The (010) surface of Sr2CdTeO6 [C2/m] (5.7 Å film) was studied in HSEsol, where its ionization potential (IP) equals 6.78 eV.